DFT results

| compound | case | method | remark | result |
|---|---|---|---|---|
| atomic N adsorbed on amorphous Al2O3 with 7.2 F per nm² | coverage 0.90 per nm² | HSE06-D3//r2SCAN+rVV10 | not checked against measurements; one small patch, and a learned potential made the glass; the surface is metastable, as it has a lower form; a bond of the surface opens | electronic adsorption energy ΔE_ads, exothermic negative -1.99 eV; adsorption energy referenced to half a gas-phase N2 molecule 2.91 eV |
| Mo(CH2CHCH2)Cp(CO)2 adsorbed on Mo(110) precovered with 1.7 CH2CHCH2 per nm² | 1.75 nm² cell | optB88-vdW//rev-vdW-DF2 | the same calculation in rev-vdW-DF2 missed its lab check on clean surfaces; an adsorbed state may be short-lived | adsorbate binding energy (negative = attractive) -4.50 eV |
| WF6 adsorbed on bare α-quartz SiO2(0001), closed by siloxane bridges | coverage 0.70 per nm², intact | HSE06-D3//r2SCAN+rVV10 | not checked against measurements | electronic adsorption energy ΔE_ads, exothermic negative -0.35 eV |
| SiH2I2/bixbyite-Y2O3(111) (clean surface) | coverage 0.52 per nm², intact | rev-vdW-DF2//r2SCAN+rVV10 | not checked against measurements; at best metastable, as a reacted form is lower in r2SCAN+rVV10 | electronic adsorption energy ΔE_ads, exothermic negative -0.59 eV |